crystal & space group & system & method & remark & result \\
\hline
Pb$_{3}$S$_{2}$Cl$_{2}$ & C2/m & - & DFT-PBEsol & - & mean electronic relative permittivity 7.094; long-wavelength refractive index (mean over directions) 2.663 \\
Mg$_{2}$LaTaSe$_{6}$ & R-3 & - & DFT-PBEsol & doubtful & mean electronic relative permittivity 13.23; long-wavelength refractive index (mean over directions) 3.637 \\
Ba$_{3}$La$_{2}$Y$_{2}$O$_{9}$ & R3 & - & r²SCAN+D3(BJ) & - & mean electronic relative permittivity 3.928; long-wavelength refractive index (mean over directions) 1.982; birefringence (extraordinary less ordinary index) 0.026 \\
NaScTe$_{2}$ & P6$_{3}$/mmc & - & DFT (LDA) & doubtful & mean electronic relative permittivity 10.45; long-wavelength refractive index (mean over directions) 3.232 \\
Mg$_{2}$SnGeAs$_{2}$P$_{2}$ & C2 & - & DFT (LDA) & doubtful & mean electronic relative permittivity 10.89; long-wavelength refractive index (mean over directions) 3.299 \\
Sn$_{2}$TaNbO$_{7}$ & Cm & - & DFT-PBEsol & - & mean electronic relative permittivity 6.600; long-wavelength refractive index (mean over directions) 2.569 \\
pyrite-type magnesium peroxide & - & - & HLE16 & - & mean electronic relative permittivity 2.547; long-wavelength refractive index (mean over directions) 1.596; birefringence (extraordinary less ordinary index) 0.000 \\
Ti$_{2}$PtNiGe$_{2}$ & R3m & -1% uniaxial strain along [0001] & DFT-PBEsol & doubtful & mean electronic relative permittivity 20.81; long-wavelength refractive index (mean over directions) 4.562 \\